Calculated properties

At the r2SCAN on r2SCAN+rVV10 geometries level, a surface O atom (bonded to Si, and to Sb of the adsorbate; accepting an H bond from O; 0.7 Å below the adsorbate-free surface's top heavy atom; one of 2 alike) beside the adsorbed product of the step O-H* + O-Sb(NMe2)2* → (O)2Sb(NMe2)* + HNMe2 (earlier: Sb(NMe2)3 binds at O-H and loses NMe2 as HNMe2) on a-SiO2 (4.1 OH/nm²) (coverage = 0.69/nm2) (remark: one small patch, and a learned potential made the glass; the surface is metastable, as it has a lower form; the product may have lower forms) shows a ground-state partial charge on O from Bader analysis of -1.49 e and a range (max − min) of O 1s shifts over like atoms in the initial-state approximation of 0.07 eV. At the r2SCAN on r2SCAN+rVV10 geometries level, an O atom (bonded to H and C, and to La of the surface; donating an H bond to O) of intact adsorbed acetylacetone (enol) on clean hexagonal La2O3(0001) (coverage = 0.83/nm2) (remark: at best metastable, as a reacted form is lower; a little less sure, as it converged slowly) shows a final-state Bader charge of O, including the core-hole charge of -0.76 e and a Bader electrons gained by the adsorbate upon core-hole creation (overestimates the charge transfer) of 0.24. At the r2SCAN on r2SCAN+rVV10 geometries level, an O atom (in a molecule with no bond to the surface; bonded to C; one of 6 alike) of intact adsorbed W(CO)6 on a-Al2O3 (7.2 OH/nm²) (coverage = 0.90/nm2) (remark: one small patch, and a learned potential made the glass; the surface is metastable, as it has a lower form; a bond of the surface opens) shows a ground-state partial charge on O from Bader analysis of -1.14 e, a final-state Bader charge of O, including the core-hole charge of -0.68 e, a Bader electrons gained by the adsorbate upon core-hole creation (overestimates the charge transfer) of 0.06 and a range (max − min) of O 1s shifts over like atoms in the initial-state approximation of 0.17 eV. According to r2SCAN on r2SCAN+rVV10 geometries, an O atom (bonded to O and Hf of the surface; accepting an H bond from O) of adsorbed atomic O on hydroxylated monoclinic HfO2(001), with 7.6 bridging OH per nm² (coverage 0.95 per nm²) (remark: less sure, as electrons probably drifted into a level that the hole pulls down) has a final-state Bader charge of O, including the core-hole charge of -0.32 e and a Bader electrons gained by the adsorbate upon core-hole creation (overestimates the charge transfer) of 0.71. According to r²SCAN, an O atom (bonded to 2 Hf at 2.04 to 2.09 Å and 2 Zr at 2.21 to 2.48 Å; 2.5 Å from the defect's centre; 4.0 Å into the orthorhombic Hf0.5Zr0.5O2 from the electrode's outer plane that the polarization points towards) at an O vacancy (3.9 Å into the orthorhombic Hf0.5Zr0.5O2 from the electrode's outer plane that the polarization points towards) in a stack of orthorhombic Hf0.5Zr0.5O2 sandwiched between two TiN(111) electrodes with 5.6 extra O/nm² (remark: one small model of the interface; the oxide has a head-to-head domain wall) has a Bader partial charge q of oxygen (ground state) of -1.36 e. According to r²SCAN, Sr at the Zr position paired with Ga at the Zr position in monoclinic O2Zr (space group P2_1/c) (q = -3) has a mean Bader charge on 2 O atoms at 3.2 Å from the defect centre of -1.35 e, a mean Bader charge on 2 O atoms at 3.3 Å from the defect centre of -1.29 e, a net atomic charge from Bader analysis for one O atom 3.4 Å from the center of the defect of -1.30 e, a net atomic charge from Bader analysis for one O atom 3.5 Å from the center of the defect of -1.35 e, a net atomic charge from Bader analysis for one O atom 3.9 Å from the center of the defect of -1.35 e and a net atomic charge from Bader analysis for one O atom 4.0 Å from the center of the defect of -1.36 e. At the r2SCAN on r2SCAN+rVV10 geometries level, a surface O atom (bonded to 3 Ir, and to Al of the adsorbate; 0.1 Å above the adsorbate-free surface's top heavy atom) beside intact adsorbed AlMeCl2 on (2×2) phase of fcc-site O on Ir(111) at 1/4 ML coverage (coverage = 0.98/nm2) (remark: at best metastable, as a reacted form is lower) shows a ground-state partial charge on O from Bader analysis of -1.15 e and a final-state Bader charge of O, including the core-hole charge of -0.81 e. At the r2SCAN on r2SCAN+rVV10 geometries level, an O atom (in C5H7CuO2; bonded to C and Cu; one of 2 alike) of the adsorbed product of the step Cu(acac)2 → Cu(acac)* + acac* on pristine rhodium (111) substrate (coverage = 1.01/nm2) (remark: the product may have lower forms) shows a ground-state partial charge on O from Bader analysis of -1.18 e, a final-state Bader charge of O, including the core-hole charge of -0.74 e, a Bader electrons gained by the adsorbate upon core-hole creation (overestimates the charge transfer) of 0.81 and a range (max − min) of O 1s shifts over like atoms in the initial-state approximation of 0.27 eV. According to r²SCAN, a H interstitial defect paired with Mg at the Al position in rhombohedral AlLaO3 (charge 0, atom: O with 1 Al at 1.84 Å, 1 Mg at 2.00 Å and 4 La at 2.54 to 2.87 Å, 2.0 Å from the defect) has a ground-state q_Bader(O) of -1.52 e and a Δq_Bader(O) relative to the pristine bulk of 0.03 e. At the r2SCAN on r2SCAN+rVV10 geometries level, an O atom (bonded to C, and to Zn of the surface) of intact adsorbed HCOOH on fluorinated wurtzite ZnO(10-10) with 11.9 F per nm² (coverage = 0.75/nm2) (remark: the surface is metastable, as it has a lower form; at best metastable, as a reacted form is lower) shows a ground-state partial charge on O from Bader analysis of -1.23 e, a final-state Bader charge of O, including the core-hole charge of -0.71 e and a Bader electrons gained by the adsorbate upon core-hole creation (overestimates the charge transfer) of 0.16. According to r²SCAN, Ta at the Hf position paired with Ga at the Hf position in HfO4Zr (space group Pc) (polar orthorhombic, layer-by-layer Hf/Zr ordering on (001), defect charge -2) has a net atomic charge from Bader analysis for one O atom 1.3 Å from the center of the defect of -1.28 e, a net atomic charge from Bader analysis for one O atom 1.6 Å from the center of the defect of -1.26 e, a net atomic charge from Bader analysis for one O atom 2.3 Å from the center of the defect of -1.31 e, a net atomic charge from Bader analysis for one O atom 2.7 Å from the center of the defect of -1.32 e, a net atomic charge from Bader analysis for one Zr atom 2.8 Å from the center of the defect of 2.64 e and a mean Bader charge on 2 O atoms at 2.9 Å from the defect centre of -1.32 e. At the r²SCAN level, Zn at the Ga position paired with Ge at the Ga position in β-Ga2O3 (charge 0, on the Ga site with 4 O at 1.84 to 1.87 Å, atom: O with 1 Ge at 1.74 Å, 1 Ga at 1.94 Å and 1 Zn at 1.97 Å, 1.7 Å from the defect) shows a ground-state q_Bader(O) of -1.29 e and a Δq_Bader(O) relative to the pristine bulk of 0.01 e.